{"formula": "VNb5Ge5", "sg": "I222", "xc": "DFT-r2SCAN", "shear elastic modulus [GPa]": 96, "E-modulus [GPa]": 245}
{"formula": "Ca3O(CO4)", "sg": "I4/mcm", "xc": "DFT-r2SCAN", "shear elastic modulus [GPa]": 50, "E-modulus [GPa]": 132}
{"formula": "Au5Ta6C4", "sg": "P3m1", "xc": "DFT-r2SCAN", "shear elastic modulus [GPa]": 95, "E-modulus [GPa]": 249}
{"formula": "WHfC", "sg": "P3m1", "xc": "DFT-r2SCAN", "shear elastic modulus [GPa]": 124, "E-modulus [GPa]": 319}
{"formula": "PtSi2", "sg": "Pnnm", "xc": "DFT-r2SCAN", "shear elastic modulus [GPa]": 80, "E-modulus [GPa]": 205}
{"formula": "ZnCo2Y6", "sg": "Immm", "xc": "DFT-r2SCAN", "shear elastic modulus [GPa]": 28, "E-modulus [GPa]": 71}
{"formula": "Bi2Pt3Rh2Sb4", "sg": "P-3m1", "xc": "r²SCAN+D3", "shear elastic modulus [GPa]": 30, "E-modulus [GPa]": 83}
{"formula": "chalcopyrite CuInS2", "sg": "I-42d", "xc": "r²SCAN+rVV10", "shear elastic modulus [GPa]": 26, "E-modulus [GPa]": 71}